Computed values

[HSE06 on r2SCAN geometries] underdense amorphous InGaZnO4 of density 5.24 g/cm³, O atom (bonded to 1 In, 1 Ga and 2 Zn; 2.89 Å from the defect) at interstitial H (charge -1; as a hydroxyl; nearest metals Zn at 2.7 Å, In at 2.7 Å, Ga at 3.0 Å, Ga at 3.1 Å and In at 3.2 Å) (remark: such values missed their lab check; a learned potential made the glass; metals trap two of the electrons, and in HSE06 such forms are almost never as stable as charge +1; includes a lasting rearrangement of the glass): oxygen-17 quadrupolar coupling C_Q = -3.04 MHz